DFT results

* monoclinic Cs2AsP2 [#12]: AM05 (remark: doubtful: the cell and its end members may not have kept one structure) mixing enthalpy with respect to Fmmm Cs2As3 and Fmmm Cs2P3 18.55 meV per atom